Calculated properties

r2SCAN+rVV10 predicts that the reaction Hf(NMe2)4 → C8H23HfN4* + H* (by C-H scission; Hf(NMe2)4 = tetrakis(dimethylamido)hafnium) at a full inhibitor layer of bis(dimethylamino)dimethylsilane (bound by SiMe2(NMe2)2 → SiC4H12N* + C2H6N*; 1.3 per nm²) on bare W(110) (1.48 nm² cell) (remark: an unconfirmed saddle; the inhibitors move aside, over an unknown barrier) has a transition-state Bader charge of the reacting W atom of 0.20 e, a transition-state Bader charge of the reacting C atom of 0.28 e and a transition-state Bader charge of the reacting H atom of -0.25 e.